Simulation summary

ZrVP (Pnma), (100)-oriented surface, film thickness 6.6 Å by r2SCAN => vacuum work function 4.58 eV
MnS (R-3m), neutral S-site vacancy, 28-atom supercell, Mn-rich conditions by PBEsol => defect formation energy 2.01 eV